Simulation summary

According to r2SCAN+D3(BJ), SeBr3 [Cm] has a formation energy per atom of -0.33 eV/atom.
At the LDA level, orthorhombic BiNa2K [Pmmn, No. 59] (remark: doubtful: it includes the strain energy of another functional's geometry) shows a formation energy per atom of -0.42 eV/atom.
According to TM, orthorhombic AgSbO2 [Pma2, No. 28] (remark: doubtful: it includes the strain energy of another functional's geometry) has a formation energy per atom of -0.88 eV/atom.
According to r²SCAN, tetragonal ZnRb2GeSe4 [P4/nbm, No. 125] has a formation energy per atom of -0.95 eV/atom.